O-deficient, Sc-doped monoclinic ZrO₂ (P21/c), 6.25% of cation sites holding Sc and 1.56% of O sites empty for charge neutrality, clamped to the polar phase's (001) plane at +1% biaxial strain, in its own lowest orientation, one quasi-random Zr30Sc2O63 cell
functional: r²SCAN+rVV10
remark: not checked against measurements
energy relative to the polar orthorhombic Pca2_1 film: -34.1 meV per formula unit